Calculated properties

We ran r2SCAN on an O atom (bonded to 3 In; 2.46 Å from the defect) at an O vacancy (charge +2; the missing O was bonded to 3 In and 1 Ga; nearest metals In at 2.1 Å, Ga at 2.3 Å, In at 2.5 Å, In at 3.0 Å and Ga at 3.3 Å) in InGaZnO4 with an amorphous structure (remark: such values missed their lab check; a learned potential made the glass; includes a lasting rearrangement of the glass) and found that its C_Q(¹⁷O) is 6.54 MHz and its EFG asymmetry parameter η is 0.21.
When silicon at the arsenic position in cubic boron arsenide in F-43m (charge -1, atom: B with 1 Si at 2.03 Å and 3 As at 2.07 Å, 2.0 Å from the defect) is calculated with r²SCAN ΔSCF (remark: such values missed their lab check, which had only other elements), the B 1s binding energy shift with respect to the pristine bulk is -1.11 eV, the initial-state component of the boron 1s XPS chemical shift, referenced to the defect-free host is -1.18 eV and the final-state contribution to the B 1s core-level shift relative to the perfect crystal is 0.07 eV.